With one-shot HSE06 on r2SCAN+rVV10 orbitals and geometries, we obtain for a free-standing (001) slab of polar orthorhombic (Pca21) HfO2 with 6 cation layers (bulk polarization along c, both surfaces with 2 NH3 adsorbed apiece per 26 Å² cell, surface polarity assigned as cleaved) (remark: not checked against measurements) an E(parent bulk) − E(monoclinic P21/c bulk) of 71.9 meV per cation.

With r2SCAN on r2SCAN+rVV10 geometries, we obtain for a free-standing (111) film of 5 cation layers cut from cubic (Fm-3m) ZrO2 (bare, held to its symmetry) (remark: not checked against measurements) an E(parent bulk) − E(monoclinic P21/c bulk) of 167.6 meV per cation.

With PBEsol on r2SCAN+rVV10 geometries, we obtain for an isolated slab with 4 metal-atom layers built from bulk P42/nmc Hf0.5Zr0.5O2 in the (100) orientation (Miller indices referred to a 3.6 × 3.6 × 5.2 Å cell, alternating Hf and Zr planes, clean surface) (remark: not checked against measurements) an E(parent bulk) − E(monoclinic P21/c bulk) of 106.7 meV per cation.